Simulation summary

- ordered AlP0.5As0.5 (F-43m): RPBE volume 23 Å³ per atom
- ordered GaP0.5As0.5 (P3m1): WC volume 22 Å³ per atom